Computed values

According to DFT-r2SCAN, Ta at the Σ13 (510)[001] symmetric tilt grain boundary in fcc Cu (most stable site, one solute atom per 0.98 nm²) has a shortest Ta-Cu distance from the solute of 2.66 Å, a net Bader charge of the Ta solute of 1.26 e and a Voronoi cell volume of the Ta solute of 15.1 Å3.